Simulation summary

lanthanum aluminate (LaAlO3) (space group #74), constrained to the YAlO3 lattice by PBEsol (remark: without LO-TO splitting) => ω_max(Γ) 837 cm-1
Cs2F5MoO (space group #107) by r2SCAN (remark: without LO-TO splitting) => ω_max(Γ) 955 cm-1
AlCl5Cs2 (space group #123) by r2SCAN (remark: without LO-TO splitting) => ω_max(Γ) 379 cm-1
Ni2Si2Zr (space group #139), +2.4% equibiaxial strain in (001) by LDA (remark: without LO-TO splitting) => ω_max(Γ) 500 cm-1
AgCu2Ta (space group #187) by EAM (force field) (remark: without LO-TO splitting) => ω_max(Γ) 214 cm-1
Mo2Ru3Ni (space group P3m1), +2.25% shear strain between [11-20] and [1-100] by PBEsol (remark: without LO-TO splitting) => ω_max(Γ) 257 cm-1
MgHfPd2 (space group Fm-3m), +3% biaxial strain in the (111) plane by PBEsol (remark: without LO-TO splitting) => ω_max(Γ) 282 cm-1
MgAuZn2 (space group I4/mmm) by r2SCAN (remark: without LO-TO splitting) => ω_max(Γ) 265 cm-1
NbRuTi (space group #107) by r2SCAN (remark: without LO-TO splitting) => ω_max(Γ) 314 cm-1
Cl6PbTl2 (space group #164) by PBEsol (remark: without LO-TO splitting) => ω_max(Γ) 264 cm-1
Ni5In (space group C2/m) by PBEsol (remark: without LO-TO splitting) => ω_max(Γ) 291 cm-1
BaO6SrTa2 (space group #123) by HSE06 (remark: without LO-TO splitting) => ω_max(Γ) 640 cm-1